Crystal & Space group & Method & Remark & Energy of formation [eV per atom] \\
\hline
F6 Ga1 Nb1 & No. 148 & GGA-PBEsol & - & -2.76 \\
Al1 Pt2 Y1 & No. 194 & HSE & doubtful: it includes the strain energy of another functional's geometry & -1.34 \\
Cu4 V1 & No. 12 & HSE & not the ground state & 0.02 \\
Mg6 S5 Se1 & No. 189 & GGA-PBEsol & - & -1.43 \\
Au8 Ni1 & No. 139 & PET-OMat-S (machine-learned potential) & - & 0.02 \\
Cd1 I6 Sr2 & No. 162 & r2SCAN+D3(BJ) & - & -1.77 \\
TaCr2Mn & F-43m & RPA@r2SCAN & - & -0.01 \\
Hf1 Ir4 Ta1 Zn2 & No. 123 & LDA & doubtful: it includes the strain energy of another functional's geometry & -0.62 \\